{"formula": "BaCdAsH", "sg": "P4/nmm", "xc": "TASK", "mean electron effective mass [electron masses]": 0.24}
{"formula": "HfIr5Al4", "sg": "P4/mmm", "xc": "DFT (r2SCAN)", "lattice constant a [Å]": 2.974, "lattice constant c [Å]": 16.01, "density [g/cm³]": 14.63, "mean distance to the nearest neighbour [Å]": 2.607}
{"formula": "BaSr4N2Se2", "sg": "C2/m", "xc": "DFT (r2SCAN)", "remark": "doubtful", "mean electronic relative permittivity": 5.566, "long-wavelength refractive index (mean over directions)": 2.359}
{"formula": "Al2PSb", "sg": "Pmc2_1", "xc": "DFT (r2SCAN)", "volume [Å³ per atom]": 24.6}